Computed values

Calculations on LiAl2TaO6 in R-3, #148 with SCAN yield a hole effective mass (harmonic mean over directions) of 1.887 m_0.
With LDA, we obtain for Pd2SnS6 in C2/m, #12 (lattice parameters set to Pd2GeS6 values) a hole effective mass (harmonic mean over directions) of 0.855 m_0.
With r²SCAN+rVV10, we obtain for carbon dioxide (CO2) in Pbcn, #60 (remark: doubtful) a hole effective mass (harmonic mean over directions) of 2.776 m_0.
Calculations on Cd4Zn4Se7Te in Pmm2, #25 with mBJ yield a hole effective mass (harmonic mean over directions) of 0.427 m_0.